DFT results

Task: estimate the DFT-LDA result for neutral Ga_In (site 2 of 3) in ordered In₀.₅Ga₀.₅Sb (P3m1) (36-atom supercell).
Answer: average nearest-neighbor outward relaxation at the defect site -0.129 Å and max. displacement of host atoms 0.142 Å

Task: estimate the DFT-LDA result for an ultrathin sheet of MoSSe (P6₃mc) (3 ML) (remark: doubtful).
Answer: electron affinity 3.69 eV